{"formula": "Nb2Cr2CN", "sg": "P21/m", "case": "(010) surface, 7.6 Å film", "xc": "r²SCAN", "remark": "doubtful", "density of states within about 0.2 eV of the Fermi energy [states/eV per atom]": 0.484, "spin polarisation in the vicinity of the Fermi level [%]": 13.49, "largest on-site spin moment [μB]": 2.152}
{"formula": "ordered Si0.625Ge0.375", "sg": "P-43m, cubic", "xc": "r²SCAN", "isotropic shear modulus μ (Hill approximation) [GPa]": 63.96, "Hill-averaged Young's modulus [GPa]": 154.3, "mixing energy relative to Ge and Si in the Fd-3m structure [meV/atom]": 17.84, "Poisson's ratio (Hill)": 0.206, "Vickers hardness predicted by an empirical model [GPa]": 9.658, "polycrystalline longitudinal sound velocity [km/s]": 7.006}